| Compound | Space group | Theory | Result |
|---|---|---|---|
| Ni7Cu4Si | Pmmm | r2SCAN | density 8.94 g/cm³; energy above competing phases 37 meV/atom; cohesive energy 4.51 eV/atom; states at Fermi level 0.61 per eV per atom |
| intermetallic CoRu | Pmma, orthorhombic | r2SCAN | density 10.95 g/cm³; energy above competing phases 183 meV/atom; cohesive energy 5.33 eV/atom; states at Fermi level 0.98 per eV per atom |
| Ni₂AlSe₄ (nickel aluminum selenide) | P3̄m1, trigonal | r2SCAN+rVV10 | density 5.65 g/cm³; energy above competing phases 58 meV/atom; cohesive energy 4.02 eV/atom; states at Fermi level 0.26 per eV per atom |
| CoVO3 | P-1 | r2SCAN+U | density 5.21 g/cm³; energy above competing phases 15 meV/atom |
| Cs₂Ge₂Si₂O₉ | P3̄, trigonal | r2SCAN | density 3.57 g/cm³; energy above competing phases 64 meV/atom; cohesive energy 5.26 eV/atom |
| Ca₅Si₂N₆ | C2/m, monoclinic | r2SCAN | density 3.06 g/cm³; energy above competing phases 18 meV/atom; cohesive energy 5.06 eV/atom |
| Na₃CdSbO₅ | P1̄, triclinic | r2SCAN | density 5.17 g/cm³; energy above competing phases 0 meV/atom; cohesive energy 3.84 eV/atom |
| Cs₂InBr₅ (cesium indium bromide) | Pnma, orthorhombic | r2SCAN+rVV10 | density 4.47 g/cm³; energy above competing phases 11 meV/atom; cohesive energy 3.03 eV/atom |